Q: What does HSE06 ΔSCF on r2SCAN geometries give for interstitial H adjacent to substitutional Mo on the W site in tungstenite (tungsten disulphide) (No. 194) (2H polytype, at the measured lattice, charge +1, atom: Mo with 6 S at 2.40 Å, part of the defect) (remark: such values missed their lab check, which had only other elements)?
A: The core-level Mo 3d binding-energy shift (relative to Mo on W's site at charge 0) is 0.44 eV.

Q: What does PBEsol ΔSCF on r2SCAN geometries give for substitutional Re on the Mo site adjacent to substitutional N on the S site in 2H-molybdenum(IV) sulfide (2H polytype, at the measured lattice, charge 0, atom: Mo with 1 N at 2.03 Å and 5 S at 2.41 to 2.42 Å, 2.0 Å from the defect) (remark: such values missed their lab check, which had only other elements)?
A: The core-level Mo 3d binding-energy shift (relative to the perfect crystal) is 0.10 eV.

Task: estimate the HSE06 ΔSCF on HSE06+D3(BJ) geometries result for a Mo atom (bonded to 1 F at 2.19 Å and 5 S at 2.37 to 2.38 Å; bonded to the added F; 3.0 Å into the monolayer MoS2 from the other interface) at an S vacancy with added 2 F (charge +2; 1.2 Å into the monolayer MoS2 from the interface) in a stack of amorphous SiO2 on monolayer MoS2 (remark: atoms' shifts narrowly missed their lab check; one small model of the interface).
Answer: core-level Mo 3d binding-energy shift (relative to the mean line inside the monolayer MoS2 without the defect) 1.23 eV